Calculated properties

monoclinic YSb3Se6 (P2_1/m, no. 11) by r2SCAN+rVV10 => theoretical density 5.40 g/cm³, atomization energy per atom 3.63 eV/atom